Calculated properties

Task: estimate the SevenNet-0 (machine-learned potential) result for cubic BaTiO3 (space group Pm-3m).
Answer: ΔE (vs. Amm2 phase) 13.27 meV/atom